First-principles data

## TiMo4B15 (R3m)
DFT (PBE) results
magnetic moment per atom: 0.00 μB per atom

## Ca2BiF7 (Fmm2)
hybrid DFT (HSE06) results
theoretical smallest valence-to-conduction band separation at the same k-point: 7.02 eV
density: 5.11 g/cm3
formation energy with respect to competing phases: 38 meV per atom

## La2Ni3Rh (R-3m), element: H
DFT (r2SCAN) results
average binding energy of interstitial H: 0.27 eV/atom
volumetric swelling on hydrogen uptake: 25.7 %
hydrogen atoms accommodated per host formula unit: 6
energy of the H-filled structure relative to competing phases: 118 meV per atom
volume expansion per absorbed hydrogen atom: 4.3 Å3

## TlAgPb2F6 (P3m1)
DFT (r2SCAN) results
ΔHf: -2.10 eV/atom

## Cr8NiZn (P4mm), non-spin-polarized
DFT (PBE) results
incompressibility: 222 GPa

## ZnNiO2 (I41/amd)
DFT (r2SCAN) results
shear modulus G: 87 GPa
Young's modulus: 229 GPa

## VMn (Cmmm)
DFT (r2SCAN) results
incompressibility: 99 GPa

## ordered W0.5Mo0.5C (P-6m2), ion: C, by: vacancy
the learned potential PET-MAD (on structures that it relaxed and DFT didn't) results
C vacancy migration barrier from a machine-learned potential: 2.68 eV
C vacancy migration barrier for 3D diffusion (machine-learning potential): 4.51 eV

## GdZnAsO (P4/nmm)
DFT (r2SCAN) results
incompressibility: 81 GPa

## Na2Cd3Mo3F18 (C2)
r²SCAN+U results
atomic volume: 15.3 Å^3/atom

## TbAuSn (P63mc)
DFT (r2SCAN) results
atomic volume: 23.6 Å^3/atom

## β-tellurium trioxide, gap: HSE06, wavelength: 589, thickness: 500
r²SCAN with independent particles and HSE06's gap, at 589 nm results
refractive index n at 589 nm (below the direct band gap): 2.14
optical birefringence at λ = 589 nm (provided ħω is below the direct bandgap): 0.039